{"compound": "CaLa2Ag5Au", "space_group": "Amm2", "method": "vdW-DF2", "remark": "doubtful: it includes the strain energy of another functional's geometry", "E_form [eV per atom]": -0.41}
{"compound": "ordered Ca3Si0.5Ge0.5O", "space_group": "Fm-3m", "method": "MACE-MPA-0+D3(BJ) (machine-learned potential)", "E_form [eV per atom]": -1.68}
{"compound": "Ga2S3 (digallium trisulfide)", "space_group": "I41md", "method": "DFT (LDA)", "remark": "doubtful: it includes the strain energy of another functional's geometry", "E_form [eV per atom]": -0.75, "experimental value": "Ga2S3 (Cc): formation enthalpy -122.8 kcal/mol (298 K)"}
{"compound": "LuZnSn2", "space_group": "P4/nmm", "method": "DFT-PBEsol", "E_form [eV per atom]": -0.43}
{"compound": "ScBiSe3", "space_group": "P21/m", "method": "WC", "remark": "doubtful: it includes the strain energy of another functional's geometry", "E_form [eV per atom]": -1.01}
{"compound": "Mg3Au2In", "space_group": "Pmc21", "method": "PET-MAD-S 1.6 (machine-learned potential)", "E_form [eV per atom]": -0.46}
{"compound": "BaIrGeO6", "space_group": "P312", "method": "DFT-r2SCAN", "remark": "not the ground state", "E_form [eV per atom]": -1.70}
{"compound": "ordered IrAsTe0.75Se0.25", "space_group": "R3", "method": "MACE-MPA-0 (machine-learned potential)", "E_form [eV per atom]": -0.44}
{"compound": "Ta5Te2", "space_group": "I4/mmm", "method": "r²SCAN+D3(BJ)-ATM", "E_form [eV per atom]": -0.22}
{"compound": "PbSbO2Cl", "space_group": "Cmcm", "method": "AM05", "E_form [eV per atom]": -1.26}
{"compound": "Co2PdNiGe8", "space_group": "C2", "method": "BEEF-vdW", "remark": "doubtful: it includes the strain energy of another functional's geometry", "E_form [eV per atom]": -0.09}
{"compound": "Au3In3Sn", "space_group": "R-3", "method": "r²SCAN+SOC", "remark": "doubtful: it includes the strain energy of another functional's geometry", "E_form [eV per atom]": -0.15}
{"compound": "ZrSSe", "space_group": "Pnma", "method": "mBEEF", "remark": "doubtful: it includes the strain energy of another functional's geometry", "E_form [eV per atom]": -1.39}
{"compound": "Pd2Sn", "space_group": "Pnma", "method": "DFT-r2SCAN", "E_form [eV per atom]": -0.53}
{"compound": "BaPt2Zn2", "space_group": "I4/mmm", "method": "BEEF-vdW", "remark": "doubtful: it includes the strain energy of another functional's geometry", "E_form [eV per atom]": -0.65}
{"compound": "alpha-MgCl2", "space_group": "R-3m", "method": "rev-vdW-DF2", "E_form [eV per atom]": -2.07, "experimental value": "formation enthalpy -641.83 kJ/mol, or -2.2174 eV/atom (298 K)"}
{"compound": "Cr2MoAu12", "space_group": "I4/m", "method": "DFT-PBEsol", "E_form [eV per atom]": 0.10}
{"compound": "ordered AgNbSe0.5S2.5", "space_group": "Cm", "method": "DFT-PBEsol", "E_form [eV per atom]": -0.72}
{"compound": "HfNbSnS6", "space_group": "P312", "method": "rev-vdW-DF2", "E_form [eV per atom]": -1.07}
{"compound": "Ag6Cu", "space_group": "Immm", "method": "BEEF-vdW", "remark": "doubtful: it includes the strain energy of another functional's geometry", "E_form [eV per atom]": 0.07}
{"compound": "Y6Rh5Pd", "space_group": "Cmmm", "method": "DFT-HSE06", "remark": "doubtful: it includes the strain energy of another functional's geometry", "E_form [eV per atom]": -1.03}
{"compound": "MgYPd4Sn2", "space_group": "R-3m", "method": "SG4", "remark": "doubtful: it includes the strain energy of another functional's geometry", "E_form [eV per atom]": -0.80}
{"compound": "ordered Ba0.5Sr0.5PtAl6", "space_group": "I4/mmm", "method": "DFT (LDA)", "remark": "doubtful: it includes the strain energy of another functional's geometry", "E_form [eV per atom]": -0.52}
{"compound": "CaNi4Sb2", "space_group": "P42/mnm", "method": "DFT (LDA)", "remark": "doubtful: it includes the strain energy of another functional's geometry", "E_form [eV per atom]": -0.30}